formula, case, method, remark, imaginary vibrational frequency of O in the fixed host (lowest of three modes) [cm⁻¹], "O vibrational frequency (host atoms fixed, middle of three modes) [cm⁻¹]", "vibrational frequency ν_max of O (highest of 3 modes, fixed host) [cm⁻¹]"
added oxygen atom in amorphous Ir45Ta55, "in one cell, at the highest saddle of the easiest endless path, with nearby atoms Ta 1.98, Ir 2.00, Ta 2.07, Ta 2.41 Å away", r2SCAN meta-GGA, a learned potential made the glass, 44, 336, 673
added oxygen atom in amorphous W2C, "in one cell, at the highest saddle of the easiest endless path, with nearby atoms W 1.97, W 2.02, C 2.15, W 2.19, W 2.37 Å away", r2SCAN meta-GGA, a learned potential made the glass, 95, 533, 552
added oxygen atom in amorphous Ru50Ta50, "single-cell value, topmost saddle of the optimal percolation path, neighbors Ta (2.00 Å), Ta (2.00 Å), Ta (2.02 Å)", r2SCAN meta-GGA, a learned potential made the glass, 175, 514, 639